Calculated properties

At the r2SCAN level, tetragonal ZnBeO2 (I-42d) shows a ρ_calc of 4.93 g/cc, an energy relative to competing phases of 43 meV/atom and a cohesive energy of 5.00 eV per atom.
At the r2SCAN level, YBO3 (R-3c) shows a ρ_calc of 4.13 g/cc, an energy relative to competing phases of 32 meV/atom and a cohesive energy of 7.11 eV per atom.
According to r2SCAN, K2SnSi3O9·H2O (P212121) has a ρ_calc of 3.10 g/cc, an energy relative to competing phases of -6 meV/atom and a cohesive energy of 5.31 eV per atom.
At the r²SCAN+rVV10 level, monoclinic Ag2HgSiSe3S (Cm) shows a ρ_calc of 6.11 g/cc, an energy relative to competing phases of 42 meV/atom and a cohesive energy of 3.20 eV per atom.
According to r2SCAN, orthorhombic Be2Al2O5 (Pna2_1) has a ρ_calc of 2.94 g/cc, an energy relative to competing phases of 115 meV/atom and a cohesive energy of 6.28 eV per atom.
At the r2SCAN level, rhombohedral ZnSc8Ti9N18 (R3m) shows a ρ_calc of 4.95 g/cc, an energy relative to competing phases of 16 meV/atom, a cohesive energy of 6.45 eV per atom and a DOS at the Fermi level of 0.30 per eV per atom.
According to r²SCAN+rVV10, cubic Si(SeO3)2 (Pa-3) has a ρ_calc of 4.36 g/cc, an energy relative to competing phases of 2 meV/atom and a cohesive energy of 4.55 eV per atom.
At the r2SCAN level, tetragonal PtSi3P4 (I-42m) shows a ρ_calc of 4.59 g/cc, an energy relative to competing phases of 131 meV/atom and a cohesive energy of 4.43 eV per atom.
At the r²SCAN+U level, monoclinic Cu2Nb4O11 (P2_1) shows a ρ_calc of 5.29 g/cc.
At the r²SCAN+U level, triclinic Lu3BiMo2O12 (P-1) shows a ρ_calc of 8.14 g/cc and an energy relative to competing phases of -16 meV/atom.
In experiments on WO2 (monoclinic, P21/c), the density is 10.8 g/cm³ (298 K). According to r²SCAN+U, tetragonal WO2 (tungsten dioxide) (P4_2/mnm) has a ρ_calc of 10.23 g/cc, an energy relative to competing phases of 44 meV/atom and a DOS at the Fermi level of 0.05 per eV per atom.
According to rev-vdW-DF2, trigonal Ti2NbTe6 (P-31m) has a ρ_calc of 6.66 g/cc, an energy relative to competing phases of 24 meV/atom and a DOS at the Fermi level of 0.66 per eV per atom.
At the r2SCAN level, CsCa2 (P63/mmc) shows a ρ_calc of 1.89 g/cc, a cohesive energy of 1.43 eV per atom and a DOS at the Fermi level of 0.711 per eV per atom.
At the r²SCAN+rVV10 level, rhombohedral Ag2Sn2Te3 (R-3m) shows a ρ_calc of 6.96 g/cc, an energy relative to competing phases of 23 meV/atom and a cohesive energy of 3.12 eV per atom.
According to r2SCAN, tetragonal Sc2BiO (P4/nmm) has a ρ_calc of 6.97 g/cc, an energy relative to competing phases of 52 meV/atom, a cohesive energy of 5.30 eV per atom and a DOS at the Fermi level of 0.46 per eV per atom.
When ScAs (Fm-3m) is measured, the cohesive energy is 4.92 eV per atom (six-coordinate structure). According to r2SCAN, NaCl-type scandium arsenide has a ρ_calc of 4.85 g/cc, a cohesive energy of 5.04 eV per atom and a DOS at the Fermi level of 0.107 per eV per atom.
According to r2SCAN, trigonal WRe2N (P3m1) has a ρ_calc of 18.94 g/cc, a cohesive energy of 7.13 eV per atom and a DOS at the Fermi level of 0.44 per eV per atom.
According to r2SCAN, orthorhombic CsAg2TaTe4 (Pna2_1) has a ρ_calc of 5.81 g/cc and a cohesive energy of 3.50 eV per atom.
According to r2SCAN, cubic SiC4 (Pn-3m) has a ρ_calc of 1.44 g/cc, an energy relative to competing phases of 935 meV/atom and a cohesive energy of 6.21 eV per atom.
At the r²SCAN+rVV10 level, orthorhombic Pt3S4 (Fmmm) shows a ρ_calc of 7.16 g/cc, an energy relative to competing phases of 312 meV/atom, a cohesive energy of 4.56 eV per atom and a DOS at the Fermi level of 0.45 per eV per atom.
According to r2SCAN, orthorhombic YNiB2 (Pnma) has a ρ_calc of 6.00 g/cc, an energy relative to competing phases of 119 meV/atom, a cohesive energy of 5.77 eV per atom and a DOS at the Fermi level of 0.50 per eV per atom.
At the r2SCAN level, orthorhombic Th3Si2Se (Immm) shows a ρ_calc of 8.40 g/cc, an energy relative to competing phases of -25 meV/atom, a cohesive energy of 6.10 eV per atom and a DOS at the Fermi level of 0.51 per eV per atom.
In the lab, Ca2Bi2O5 (P-1) shows a density of 6.468 g/cm³ (from XRD lattice parameters). At the r2SCAN level, triclinic Ca2Bi2O5 (P-1) shows a ρ_calc of 6.43 g/cc, an energy relative to competing phases of 7 meV/atom and a cohesive energy of 4.71 eV per atom.
In the lab, LuVO4 (zircon-type, I41/amd) shows a density of 6.266 g/cm³ (single crystal, 296 K, X-ray density, single-crystal X-ray diffraction). According to r²SCAN+U, scheelite lutetium orthovanadate has a ρ_calc of 7.09 g/cc and an energy relative to competing phases of 19 meV/atom.